Computed values

formula; symmetry; case; method; remark; result
cubic NiAl; Pm3̄m; randomly distributed Nb_Al substitutional defects, 6.1 per 100 lattice sites, i.e. 12% of the Al sublattice, ferromagnetic initialization; PBEsol; -; g(EF), electronic density of states per atom at the Fermi level 0.50 states/(eV atom)
reactant-side complex in the gas-phase protolytic ligand exchange HfCl₄ + CH₃C(O)OH → Hf(CH₃C(O)O)Cl₃ + HCl; -; singlet state; ωB97X-D3(BJ); -; "entropy change from the isolated reactants at 298 K and 1 bar -155.0 J/(mol K); Σq_Hirshfeld (atoms of reactant 1) -0.22 e"
F-decorated N dangling bond with two Si neighbours near the interface of Si₃N₄ on the polar surfaces of GaN; -; Si₃N₄/GaN interface #2 (N-polar, (0001̄)), 1.8 Å on the amorphous Si₃N₄ side; HISS; "one site in one model; shallow levels aren't counted; a lower structure may be missing; the passivant doesn't stay bonded at the defect; the defect moves or rebonds away from this site; the carrier is trapped on other atoms nearby"; "q(EF = E_VBM), GaN 1 e; stable charge state at the CBM of GaN -2 e"
[GeF(H₂O)₂]+ + F- = [GeF₂(H₂O)] + H₂O (aqueous); -; -; PBE0-D3(BJ)/SMD//B3LYP-D4 with no outer waters; "the same calculation in ωB97M-V/SMD missed its lab check; the method's mean absolute error on like measurements is 10.0 log units"; log10 of the complex formation constant at 25 °C 24.4